Calculated properties

β-tantalum oxynitride (element: N, hole: whole) was studied in HSE06, with a whole hole, where its first inflection point of the N K-edge (HSE06) equals 396.8 eV, its N K-edge first-peak energy (HSE06) equals 399.15 eV, its cross section σ at the first nitrogen K-edge NEXAFS peak with the HSE06 hybrid functional equals 0.965 Mb and its HSE06 N K-edge XANES main peak position equals 401.3 eV. Within HSE06, with a whole hole, La5N4Cl (C2/m) (element: N, hole: whole) is found to have a first inflection point of the N K-edge (HSE06) of 395.6 eV, a N K-edge first-peak energy (HSE06) of 400.3 eV, a cross section σ at the first nitrogen K-edge NEXAFS peak with the HSE06 hybrid functional of 1.843 Mb and a HSE06 N K-edge XANES main peak position of 400.3 eV.